Computed values

PBEsol run on CrBi2S2Te2, atomically thin sheet, +3% biaxial strain in its plane finished: net moment = 0.6 μB per atom
vdW-DF-C09 run on YMnCo (#74) finished: net moment = 0.8 μB per atom